Within LAK on r2SCAN geometries, an O atom (bonded to 1 In, 1 Ga and 1 Zn at 1.84 to 2.05 Å) in low-density amorphous InGaZnO4 (5.24 g/cm³) (melt-quench model no. 3, without defects) (remark: such values missed their lab check; a learned potential made the glass; the sign means little, as η is near 1) is found to have a ¹⁷O NMR quadrupolar coupling parameter C_Q of -4.43 MHz.